crystal & symmetry & method & result \\
\hline
HfZrTiNi3PdAs4 & Pm & r2SCAN meta-GGA & average volume of hafnium atoms by Bader partitioning 13.4 Å³; average volume of zirconium atoms by Bader partitioning 13.4 Å³; average volume of titanium atoms by Bader partitioning 10.6 Å³; average volume of nickel atoms by Bader partitioning 12.8 Å³; average volume of palladium atoms by Bader partitioning 17.7 Å³; average volume of arsenic atoms by Bader partitioning 20.4 Å³ \\
WPd$_{6}$Zn & P4/mmm, #123 & r2SCAN meta-GGA & average volume of tungsten atoms by Bader partitioning 13.7 Å³; average volume of palladium atoms by Bader partitioning 15.4 Å³; average volume of zinc atoms by Bader partitioning 11.7 Å³ \\